## Ru(CH₂CHCHCH₂)(ads) → Ru(ads) + CH₂CHCHCH₂(ads) on Ru(101̄5)
r2SCAN+rVV10//rev-vdW-DF2 results
remark: the same calculation in rev-vdW-DF2 missed its lab check
activation barrier relative to the adsorbed reactant: 0.95 eV

## SiO₂ on (001)-oriented Si (structure model 4), Si dangling bond (backed by three Si, a model of the Pb1 centre) near the interface, located in Si, interface 2 at a distance of 0.8 Å
hybrid DFT (HSE06) results
remark: one site in one model; shallow levels aren't counted
thermodynamically stable charge state with the Fermi level at the Si valence band maximum: 0.00 e
charge state of lowest formation energy at the Si conduction band minimum: -1 e

## the bcc W(110) / 4 atomic planes of bcc Ta(110) / hcp Ru(0001) junction, listed from the bottom up, matched at 5:5:6 surface cells, strained by up to 2.7%, each crystal's close-packed rows turned from the last one's by 0° then 19°
r2SCAN + Landauer transport results
remark: this method missed its lab check on sharp joins of pure metals; an idealized interface
ASR (area-specific resistance): 2.17 fΩ m²
⟨R⟩ for electrons impinging from the bottom W lead: 58.6 %
mean reflection coefficient for electrons arriving from the top Ru layer: 81.2 %
specific Landauer conductance (per unit area): 0.3214 ×10¹⁵ S/m²

## clean Cu(111) surface, reaction Ru(dmbd)(CO)3 → Ru(dmbd)(CO)2* + CO* (Ru(dmbd)(CO)3 = tricarbonyl(2,3-dimethylbutadiene)ruthenium) at a full inhibitor layer of acetic acid (bound by AcOH → C2H3O2* + ½ H2; 6.7 per nm²), 1.48 nm² surface unit cell
rev-vdW-DF2//r2SCAN+rVV10 results
remark: not checked against measurements; a higher saddle may lie on the way; a surface atom is drawn up, over an unknown barrier; from a constrained structure, not a true saddle
apparent barrier (transition state vs. separated reactants): 1.87 eV
energy barrier with respect to the adsorbed state: 2.24 eV

## gaseous AlH2⁻, singlet, anion of: aluminium dihydride
ωB97X-D3(BJ) results
charge on the Al atom from Hirshfeld population analysis (HPA): -0.44 e
Hirshfeld net atomic charge on each hydrogen: -0.28 e

## AlN (wurtzite), Mg content 16.7% and Hf content 16.7% of cation sites, (0001) monodomain film, in-plane biaxial strain +2%, a single quasi-random Al₃₂Mg₈Hf₈N₄₈ configuration
DFT-PBEsol results
remark: not checked against measurements
piezoelectric coefficient e33: 3.28 C/m2
piezoelectric coefficient e31: -0.67 C/m2
piezoelectric coefficient e15: -0.17 C/m2
e31,f piezoelectric coefficient of a substrate-clamped film: -3.20 C/m2

## interstitial H in amorphous In-Ga-Zn oxide (In:Ga:Zn = 1:3:6), 154-atom sample no. 1
DD-PBE0 + transition-state theory with r2SCAN prefactors results
remark: a learned potential made the glass; the activation energy is too high, to judge by measurements
Arrhenius E_a of defect diffusivity D, charge +1, 100–400 °C: 1.22 eV
log₁₀(D₀ / cm² s⁻¹) for charge state +1, 100–400 °C: -1.4

## gas-phase reaction GeCl4(OMe2) → GeCl4 + Me2O
ωB97M(2)//PBE0-D3(BJ) results
remark: not checked against measurements; a ligand is only loosely held
bond dissociation enthalpy (BDE) at 298 K: 14.2 kJ/mol

## InGaZnO₄ in a low-density amorphous state at 4.75 g/cm³, Ga atom (bonded to 4 O; 3.33 Å from the defect) at an O vacancy (charge +2; the missing O was bonded to 1 In and 2 Ga; nearest metals Ga at 1.9 Å, Ga at 2.0 Å, In at 2.4 Å, Ga at 3.3 Å and Ga at 3.5 Å)
DFT (r2SCAN) results
remark: not checked against measurements; a learned potential made the glass; without the cell's charged background, about 0.2 eV higher per unit of positive charge; with the core hole its sign may differ
initial-state contribution to the Ga 1s binding energy shift from the average over Ga atoms in the defect-free film: 0.10 eV
Ga 1s binding energy shift without final-state effects, relative to the same atom in the absence of the defect: 0.36 eV

## neutral Pd atom interacting with a neutral Xe atom in vacuum, lowest-energy spin-unrestricted solution found
scalar-relativistic r2SCAN results
S² expectation value at an internuclear distance of 0.35 Å: 0.00
S² expectation value at an internuclear distance of 0.4 Å: 0.00
S² expectation value at an internuclear distance of 0.45 Å: 0.00
S² expectation value at an internuclear distance of 0.5 Å: 2.00
S² expectation value at an internuclear distance of 0.6 Å: 2.00
S² expectation value at an internuclear distance of 0.7 Å: 1.01

## gaseous Sc(NCO)2, name: bis(isocyanato)scandium
ωB97M-V//ωB97X-D3(BJ) results
remark: not checked against measurements
electron affinity E(optimized neutral) − E(optimized anion): 1.65 eV

## dissociation of adsorbed SiHCH₃ into SiCH₃* and H* on Si-terminated NiSi₂(111)
harmonic transition-state theory on optB88-vdW//rev-vdW-DF2 results
remark: the same calculation in rev-vdW-DF2 missed its lab check on barriers
log10 k_fwd (s⁻¹) at 200 °C: 8.9
log10 k_fwd (s⁻¹) at 300 °C: 9.6
log10 k_fwd (s⁻¹) at 400 °C: 10.1
log10(k_rev/s⁻¹) at 300 °C, per site at unit coverages: 9.1

## the gas-phase dissociative ionization e⁻ + Ge(CH2Ph)Cl3 → Ge(CH2Ph)Cl2⁺ + Cl + 2 e⁻
B2GP-PLYP-D3(BJ)//ωB97X-D3(BJ) results
remark: not checked against measurements
thermochemical threshold E_th(0 K): 11.21 eV

## hydroxylated α-Al₂O₃(0001) slab carrying 15.3 bridging OH groups per square nanometer of surface, Hf atom (in C3H8HfN; bonded to N, and to 3 O of the surface) of the adsorbed product of the step O-H* + (O)2Hf(NEtMe)2* → (O)3Hf(NEtMe)* + HNEtMe (earlier: Hf(NEtMe)4 binds at O-H and loses NEtMe as HNEtMe, then the grafted group loses NEtMe as HNEtMe to another O-H), coverage = 0.73/nm2
r2SCAN ΔSCF on r2SCAN+rVV10 geometries results
remark: its lab check passed, but had no case like this; its calibration, in a metal, may not carry over; the product may have lower forms; less sure for a transition metal in a compound
Hf 4f7/2 XPS peak position on a binding-energy scale zeroed at the adsorbate-free surface's vacuum level and calibrated with one measured line: 19.61 eV

## the gas-phase reaction GaF3(PH3) → GaF3 + PH3
a collision-limit estimate on CCSD(T)//PBE0-D3(BJ) results
remark: not checked against measurements
log10 k_∞ (s⁻¹), upper bound, 200 °C: 7.6
log10 k_∞ (s⁻¹), upper bound, 300 °C: 9.2
log10 k_∞ (s⁻¹), upper bound, 400 °C: 10.4

## missing O atom near the interface of amorphous HfO₂ with amorphous InGaZn₄O₇, 2.7 Å deep in a-InGaZn₄O₇ from interface 1, bonded to 1 Ga and 3 Zn, for E_F at the valence band edge of a-InGaZn₄O₇ and O₂ molecules as the reservoir
hybrid DFT (HSE06) results
remark: one site in one model; includes a wider rearrangement of the stack; not converged with the cell's size; a lower structure may be missing; not checked against measurements
E_form(q = +2): -1.89 eV

## gaseous bis(1-dimethylamino-2-methyl-2-propoxo)germanium (Ge(dmamp)2), C atom (bonded to 3 H and N; the lower in binding energy of 2 such; one of 2 alike), free gas-phase molecule
r2SCAN on r2SCAN+rVV10 geometries results
ground-state partial charge on C from Bader analysis: 0.38 e
Q_Bader of C (final state, incl. core-hole charge): -0.76 e
spread of initial-state C 1s binding-energy shifts over like sites (maximum minus minimum): 0.19 eV

## F-adsorbed W(110) (θ = 7.1 F/nm², initially adsorbate-free surface), removal of one surface atom as W(g), surface unit cell of 0.85 nm²
r2SCAN+rVV10 results
remark: not checked against measurements; an upper bound
lowest-energy removal cost among the sites examined, any ligands taken off the surface: 8.56 eV

## surface reaction Al(CH₃)₂F_ads → Al(CH₃)F_ads + CH₃_ads at the Al/Ni-terminated (110) surface of NiAl
harmonic transition-state theory on optB88-vdW//rev-vdW-DF2 results
remark: the same calculation in rev-vdW-DF2 missed its lab check on barriers
log10 k_fwd (s⁻¹) at 200 °C: 9.4
log10 k_fwd (s⁻¹) at 300 °C: 9.9
log10 k_fwd (s⁻¹) at 400 °C: 10.3
log10(k_rev/s⁻¹) at 300 °C, per site at unit coverages: 12.0
log10 of the reactive sticking coefficient at 300 °C: 0.0

## rhodium (Rh) [Fm3̄m, #225], Ar at a vacancy trap site, exposed to Ar at a partial pressure of 1 bar, vacancy population equilibrated, in the absence of compound formation
RPBE on rescaled r2SCAN geometries results
remark: not checked against measurements
log10 of the argon solubility (atoms per host atom) at 100 °C: -104.6
log10 of the argon solubility (atoms per host atom) at 400 °C: -60.8
log10 of the argon solubility (atoms per host atom) at 800 °C: -40.5

## isolated silver atom on a free-standing hexagonal BN monolayer with a single boron vacancy, as adsorbed
r2SCAN+rVV10 results
remark: this method missed its lab check
distance from the sheet's mid-plane: 1.54 Å

## gas-phase dissociative ionization e⁻ + CF3C≡CH → CF3 + C2H⁺ + 2 e⁻, parent molecule: 3,3,3-trifluoropropyne
PBE0-D3(BJ)//ωB97X-D3(BJ) results
thermochemical threshold E_th(0 K): 16.71 eV

## gas-phase dissociative electron attachment e⁻ + SiH2(vinyl) → SiH(vinyl)⁻ + H
PBE0-D3(BJ)//ωB97X-D3(BJ) results
remark: not checked against measurements
thermochemical threshold E_th(0 K): 1.78 eV

## amorphous mixed oxide of indium, gallium and zinc in the atomic proportions 5:1:3, O atom (bonded to 4 In; to 3 In without the defect; 3.57 Å from the defect) at an O vacancy holding two H (charge +2; as one H on metal and a hydroxyl; the missing O was bonded to 3 In and 1 Ga; nearest metals Ga at 1.8 Å, In at 2.3 Å, In at 2.3 Å, In at 2.3 Å and In at 3.5 Å)
LAK on r2SCAN geometries results
remark: such values missed their lab check; a learned potential made the glass
¹⁷O quadrupole coupling C_Q (eQV_zz/h): 3.70 MHz

## diamond cubic Si [Fd-3m], Sb on Si's site next to interstitial Si, charge 0, spin 1/2, about Cs symmetry, nucleus: Si with 4 Si at 2.30 to 2.36 Å, 3.69 Å from the atom with the most spin, mean of 2 alike
r2SCAN on HSE06 geometries results
N↑ − N↓ in the atom's Voronoi cell: 0.020 electrons

## gas-phase dissociative electron attachment e⁻ + GaMe2(NEt2) → GaMe2⁻ + NEt2
PBE0-D3(BJ)//ωB97X-D3(BJ) results
remark: not checked against measurements
thermochemical threshold E_th(0 K): 2.34 eV

## gaseous CuCl(NH3)⁻, doublet, anion of: amminechlorocopper
ωB97X-D3(BJ) results
zero-point energy: 1.046 eV
lowest harmonic wavenumber ν̃_min: 122 cm⁻¹
highest harmonic frequency: 3415 cm⁻¹

## SiH₃(ads) on Si-terminated TiSi₂(111), C54 phase
rev-vdW-DF2 results
remark: this method missed its lab check
formation energy (reference species: SiH₄(g), H₂(g)): -0.40 eV

## gaseous MoH(CO)4, name: tetracarbonylhydridomolybdenum
CCSD(T)//ωB97X-D3(BJ) results
remark: not checked against measurements
vertical IP: 7.92 eV
adiabatic IP: 7.22 eV
VEA: 2.14 eV
electron affinity E(optimized neutral) − E(optimized anion): 3.03 eV
E(neutral) − E(anion) at the anion's equilibrium geometry: 3.36 eV

## SiO2 on the polar faces of GaN, N dangling bond (backed by three Ga) (charge 0; spin moment 1 μB; 1.0 Å into the GaN from the interface at the N face (000-1) of GaN; nearest its centre are N at 0.0 Å, Ga at 1.9 Å and Ga at 1.9 Å) in a stack
PBEsol on HSE06 geometries results
remark: atoms' shifts narrowly missed their lab check; one small model of the interface
defect-induced O 1s core-level binding-energy shift without final-state effects, for an individual atom 3.0 Å from the defect centre: -0.02 eV
defect-induced N 1s core-level binding-energy shift without final-state effects, for an individual atom 3.0 Å from the defect centre: -0.02 eV
defect-induced N 1s core-level binding-energy shift without final-state effects, for an individual atom 3.1 Å from the defect centre: -0.04 eV
defect-induced O 1s core-level binding-energy shift without final-state effects, for an individual atom 3.2 Å from the defect centre: -0.07 eV
mean defect-induced chemical shift of the nitrogen 1s binding energy (initial state, 3 atoms at 3.2 Å from the defect centre): -0.03 eV
mean defect-induced chemical shift of the nitrogen 1s binding energy (initial state, 2 atoms at 3.3 Å from the defect centre): -0.01 eV

## methylated a-SiO₂ slab modeling SiOCH, bearing 2.8 Si-CH₃ groups and 1.4 OH groups per nm², reaction C10H23OSi* + H* → C10H24OSi at a full inhibitor layer of (dimethylamino)dimethyl(octyl)silane (bound by SiMe2(nOct)(NMe2) + H* → SiC10H23* + C2H7N; 0.7 per nm²), 1.45 nm² surface unit cell
ωB97M-V//r2SCAN+rVV10 results
remark: r2SCAN+rVV10 missed its lab check on layers' densities and losses; crowded by its periodic images; from a constrained structure, not a true saddle; one patch of a glass that a learned potential made; the products lie above the transition state; the saddle may be that of another motion; the slab may have a lower form
activation energy E_a: 5.65 eV

## hydroxylated m-ZrO₂(1̄11) surface (4.5 bridging OH/nm²), reaction C6H11O* + H2 → C6H12O + H* at a full inhibitor layer of 3-hexyne (bound by hexyne + H* → C6H11*; 3.0 per nm²), 1.33 nm² surface unit cell
ωB97M-V//r2SCAN+rVV10 results
remark: r2SCAN+rVV10 missed its lab check on layers' densities and losses; a higher saddle may lie on the way
energy barrier with respect to the adsorbed state: 1.47 eV
apparent barrier (transition state vs. separated reactants): 1.38 eV